| formula | system | functional | remark | Arrhenius activation energy for reaction from the adsorbed state (250 °C) [eV] | log10 of the first-order rate constant for reaction of the adsorbed species, in s⁻¹, at 250 °C | decadic logarithm of the reverse reaction rate constant, k in s⁻¹, at 250 °C | log10 of the site-normalised forward rate (s⁻¹) at 250 °C, reverse step neglected |
|---|---|---|---|---|---|---|---|
| unpassivated, adsorbate-free p(2x2) Ge(100) with asymmetric surface dimers | reaction SiH3Cl → SiH3* + Cl*, supercell area 1.28 nm², p$_{gas}$ = 10 Pa | transition-state theory on HSE06-D3(BJ)//r2SCAN+rVV10 | r2SCAN+rVV10 missed its lab check on sticking probabilities; a lower path may exist | 0.25 | 9.0 | 0.5 | 2.8 |